rhombohedral Bi, neutral O interstitial (O(i)), 32 atoms per supercell, pure elements as reference by SevenNet-l3i5 (machine-learned potential) -> energy of formation -0.8 eV
Ir, neutral lattice vacancy (VIr), 27 atoms per supercell, pure elements as reference by GFN1-xTB (tight binding) -> energy of formation -0.5 eV; vs lab value: Ir (Fm-3m): vacancy formation energy = 1.97 eV
zinc-blende CdSe, neutral Se monovacancy (VSe), supercell size: 32 atoms, chemical potential limit: Se-rich by DFT-PBEsol -> energy of formation 2.9 eV
RbAgF3 (Pm-3m, #221), neutral Ag monovacancy (VAg), 35 atoms per supercell, pure elements as reference by DFT (LDA) -> energy of formation 1.6 eV
TiSnS3Se (P3m1, #156), neutral S monovacancy (VS) (site 2 of 3), +1.6% biaxial (0001) strain, 24-atom supercell, elemental reference states by PBE+D3(BJ) -> energy of formation 2.8 eV
wurtzite BP (P63mc, #186), neutral B antisite on the P site (BP), supercell size: 36 atoms, chemical potential limit: P-rich by MACE-MPA-0 (machine-learned potential) -> energy of formation 3.1 eV
Pd3Li3Al2 (Pmm2), neutral Li-on-Al antisite (site 2 of 2), 32-atom cell, from the pure elements by DFT-PBE -> energy of formation 0.5 eV
Si2CGe (P3m1, #156), neutral Ge monovacancy (VGe), 36 atoms per supercell, pure elements as reference by DFT-PBEsol (remark: doubtful) -> energy of formation -1.6 eV
Sc2InN3 (I4/mmm, #139), neutral O interstitial (O(i)), 30 atoms per supercell, pure elements as reference by BLYP (remark: doubtful: it includes the strain energy of another functional's geometry) -> energy of formation 1.1 eV
SnGeSi4N8 (Pm), neutral Si vacancy (site 1 of 4), 28-atom cell, from the pure elements by DFT-r2SCAN (remark: doubtful: it includes the strain energy of another functional's geometry) -> energy of formation 11.4 eV
Ga2PAs (Cm, #8), neutral P monovacancy (VP), biaxial ε∥ = -0.75% in (11-20) ({110} in cubic indices), 36 atoms/cell, μi from the pure elements by PW91 (remark: doubtful: it includes the strain energy of another functional's geometry) -> energy of formation 2.7 eV
MnS (R-3m, #166), neutral S monovacancy (VS), supercell size: 28 atoms, chemical potential limit: Mn-rich by DFT-PBEsol -> energy of formation 2.0 eV